First-principles data

Compound, Space group, System, Method, Remark, Result, measured
(11-20)-oriented rhombohedral CdHgO2 surface, "R-3m, rhombohedral", 7.0-Å-thick slab, r2SCAN, -, computed Eg (direct) 1.392 eV, -
Rb2LiCoCl6, P-3m1, "(11-20) surface, 10.3 Å film", vdW-DF3-opt2, -, computed Eg (direct) 0.822 eV, -
trigonal LaH2I, "P-3m1, trigonal", -, HSE06+D3, -, computed Eg (direct) 3.448 eV; mh* (harmonic average over directions) 0.994 m0, -
ZnHfN2, R-3m, "(11-20) surface, 8.3 Å film", HSE06, -, computed Eg (direct) 2.374 eV, -
tetragonal RbO4I, "I41/a, tetragonal", -, HSE06, doubtful: two programs disagree under PBEsol, computed Eg (direct) 4.738 eV, -
(010)-oriented orthorhombic HgZn4Te5 surface, "Imm2, orthorhombic", 10.9-Å-thick slab, LDA, -, computed Eg (direct) 1.126 eV, -
MgSc2SnO6, -, "thin (10-10)-oriented layer, ~9 Å thick, indexed on the ordered crystal's axes, outermost Sc replaced by Ga", HISS, -, computed Eg (direct) 2.966 eV, -
CuHg2BS4, I-4, "(100) surface, 10.9 Å film", HSE06, -, computed Eg (direct) 1.555 eV, -
(001)-oriented orthorhombic BaCu2S2 surface, -, 20.4-Å-thick slab, LDA, -, computed Eg (direct) 1.029 eV, "bulk BaCu2S2 (α, Pnma): band gap = 2.3 eV"
LaTl5Te4, C2/m, "(010) surface, 9.2 Å film", PBEsol, -, computed Eg (direct) 1.002 eV, -
(001)-oriented tetragonal K2UO4 surface, "I4/mmm, tetragonal", 19.8-Å-thick slab, r²SCAN+D3(BJ)-ATM, -, computed Eg (direct) 2.248 eV, -
tetragonal MgSO4, "I41/amd, tetragonal", -, HSE06, -, computed Eg (direct) 7.951 eV, -